{"compound": "ZnAt2", "space_group": "I-42d", "method": "HISS", "Θ_D (elastic) [K]": 87.20}
{"compound": "hexagonal CaNiSi2", "space_group": "P63/mmc", "method": "PET-OMat-S (machine-learned potential)", "Θ_D (elastic) [K]": 429.3}
{"compound": "cubic NpN2", "space_group": "Fm-3m", "method": "r2SCAN meta-GGA", "Θ_D (elastic) [K]": 430.5}
{"compound": "tetragonal Pd2AgGe", "space_group": "P4/mmm", "method": "DFT (PBEsol)", "Θ_D (elastic) [K]": 262.7}
{"compound": "orthorhombic Ca2MgRh2", "space_group": "Immm", "method": "DFT (PBEsol)", "Θ_D (elastic) [K]": 297.9}
{"compound": "orthorhombic HfIrAg", "space_group": "Cmcm", "system": "at the lattice parameters of HfIrCu", "method": "DFT (PBEsol)", "Θ_D (elastic) [K]": 301.2}
{"compound": "Ba4SbTe2I", "space_group": "I4/mmm", "method": "DFT (PBEsol)", "Θ_D (elastic) [K]": 167.3}
{"compound": "orthorhombic CaCuBi", "space_group": "Pnma", "method": "PET-OMat-S (machine-learned potential)", "Θ_D (elastic) [K]": 204.8}
{"compound": "orthorhombic ordered LaScHf0.5Zr0.5Pt2", "space_group": "C222", "method": "DFT (PBEsol)", "Θ_D (elastic) [K]": 198.9}
{"compound": "ZrCoGa2", "space_group": "Cmcm", "method": "r2SCAN meta-GGA", "Θ_D (elastic) [K]": 418.3}
{"compound": "monoclinic BaPbHgO2Br2", "space_group": "Cm", "method": "HSE06 hybrid DFT", "Θ_D (elastic) [K]": 159.3}
{"compound": "cubic PtAg3", "space_group": "Pm-3m", "method": "EAM (force field)", "Θ_D (elastic) [K]": 240.8}
{"compound": "rhombohedral BaZnGe2O6", "space_group": "R-3", "system": "at the lattice parameters of SrZnGe2O6", "method": "DFT (PBEsol)", "Θ_D (elastic) [K]": 440.7}
{"compound": "orthorhombic Pd2AlPb3", "space_group": "Fmm2", "method": "r2SCAN meta-GGA", "Θ_D (elastic) [K]": 173.0}
{"compound": "tetragonal Al3N2As", "space_group": "I-4m2", "method": "DFT (PBEsol)", "Θ_D (elastic) [K]": 513.4}
{"compound": "orthorhombic La3Pb7", "space_group": "Cmmm", "method": "DFT (PBEsol)", "Θ_D (elastic) [K]": 174.1}
{"compound": "tetragonal Rb2HCl", "space_group": "P4/mmm", "method": "DFT (PBEsol)", "Θ_D (elastic) [K]": 185.8}
{"compound": "tetragonal Ta2CoZn", "space_group": "P4/mmm", "method": "DFT (PBEsol)", "Θ_D (elastic) [K]": 328.2}
{"compound": "orthorhombic ZrIrSi", "space_group": "Pnma", "method": "r2SCAN meta-GGA", "Θ_D (elastic) [K]": 438.7}
{"compound": "ScGa3Al2N6", "space_group": "C222", "method": "r2SCAN meta-GGA", "Θ_D (elastic) [K]": 649.4}
{"compound": "TaTi3SiC2", "space_group": "Cmcm", "method": "DFT (PBEsol)", "Θ_D (elastic) [K]": 589.6}
{"compound": "Nb6Mg3Ag", "space_group": "Amm2", "method": "DFT (PBEsol)", "Θ_D (elastic) [K]": 328.5}
{"compound": "tetragonal PdNi2Sn", "space_group": "P4/mmm", "method": "DFT (PBEsol)", "Θ_D (elastic) [K]": 383.1}
{"compound": "hexagonal ordered Ti1.5Zr0.5BiP", "space_group": "P-6m2", "system": "P3m1 atomic arrangement with 23% mixed pairs", "method": "DFT (PBEsol)", "Θ_D (elastic) [K]": 350.0}
{"compound": "monoclinic ordered In4SbAs0.5P1.5", "space_group": "Pm", "method": "DFT (PBEsol)", "Θ_D (elastic) [K]": 229.3}
{"compound": "Ta3HgN", "space_group": "Cmcm", "method": "DFT (PBEsol)", "Θ_D (elastic) [K]": 284.9}
{"compound": "orthorhombic Nb3Ru5Cu4", "space_group": "Pmmm", "method": "DFT (PBEsol)", "Θ_D (elastic) [K]": 433.3}
{"compound": "MnNiSe2O8", "space_group": "P-3m1", "method": "HSE12s", "remark": "not the ground state", "Θ_D (elastic) [K]": 409.3}
{"compound": "D022 TaPd3", "space_group": "I4/mmm", "method": "r2SCAN meta-GGA", "Θ_D (elastic) [K]": 350.6}
{"compound": "monoclinic Ba4Sn2SO7", "space_group": "C2/m", "method": "DFT (PBEsol)", "Θ_D (elastic) [K]": 319.8}
{"compound": "monoclinic Pb3Sn2HgTe6", "space_group": "C2/m", "method": "r2SCAN meta-GGA", "Θ_D (elastic) [K]": 157.7}
{"compound": "monoclinic In2AlPAs2", "space_group": "Pm", "method": "PET-OMAD-S (machine-learned potential)", "Θ_D (elastic) [K]": 278.4}